Calculated properties

formula  symmetry  method  mean distance from the In site to its 7 nearest neighbours [Å]
In4Si3GeO14  Pm  r²SCAN  2.275